compound  space group  case  theory  remark  calculated smallest direct gap [eV]
PbSnS₂  Amm2  (010) surface plane, slab thickness = 6.1 Å  GLLB-SC  doubtful  2.001
SnGeSe₂  P2₁/m  2D slab, 2 monolayers  r2SCAN+rVV10  -  1.046
RbLiO  P6₃/mmc  -  PBE+D3(BJ)  -  2.748
CsBrF₆  R3̄  (112̄0) surface plane, slab thickness = 4.0 Å  DFT (PBE)  -  3.728